DFT results

- (011) iodine oxytrifluoride surface (P2<sub>1</sub>2<sub>1</sub>2<sub>1</sub>), top layer F, then F and F, from the bulk band edges: r2SCAN+rVV10 electron affinity χ 4.43 eV
- Ca<sub>3</sub>Al<sub>2</sub>Si<sub>3</sub>O<sub>12</sub> (Ia-3d), Si vacancy: DFT-HSE06 (−3/−4) defect level above the top of the valence band 4.18 eV, (−3/−4) defect level below the bottom of the conduction band 2.89 eV
- (103) zirconium monosulfide surface (I4<sub>1</sub>md), top layer S, then ZrS: DFT-r2SCAN work function 3.93 eV
- (010) orthorhombic lanthanum orthotantalate surface, top layer O, then La: DFT-r2SCAN calculated E<sub>g</sub>(surface) 3.78 eV
- (110) barium monotelluride surface (Pm-3m), top layer BaTe, then BaTe, from the bulk band edges: DFT-HSE06 ionisation energy 4.08 eV; vs lab value: BaTe (cubic, Fm-3m): ionisation energy 4.8 eV (298 K, photoelectric threshold)
- monoclinic Cu2GeS3 (Cc), interstitial H: DD-RSH-CAM (+1/−1) defect level above the top of the valence band 1.02 eV, (+1/−1) defect level below the bottom of the conduction band 0.47 eV
- CaZrV<sub>2</sub>O<sub>8</sub> (I-4m2), Zr-site Al: r2SCAN with HSE06 band edges number of unpaired spins in charge state +2 1, number of unpaired spins in charge state +1 0.00, number of unpaired spins in charge state 0 1, number of unpaired spins in charge state -1 0.00
- NiV<sub>2</sub>F<sub>12</sub> (P-1): DFT-HSE06 calculated bandgap in the monolayer limit 3.35 eV
- Cs5BiMo4O16 (C2/c), Mo on Bi's site: r2SCAN with HSE06 band edges emission linewidth at room temperature for hole capture by the 0 charge state 0.62 eV
- (110) half-Heusler ScPdSb surface (F-43m), top layer ScPdSb, then ScPdSb, from the bulk band edges: DFT-HSE06 ionisation energy 3.94 eV
- CsHgGeSe<sub>3</sub> (C2/m), neutral Se vacancy, site 4i at 0.34 0 0.14, Se-rich: r2SCAN+rVV10 energy of formation 1.23 eV
- Ba<sub>2</sub>Sc<sub>2</sub>(B<sub>2</sub>O<sub>5</sub>)(BO<sub>3</sub>)<sub>2</sub> (C2/c), native O interstitial: DFT-HSE06 (remark: further charges may be stable) (0/−2) defect level above the top of the valence band 2.38 eV, (0/−2) defect level below the bottom of the conduction band 2.94 eV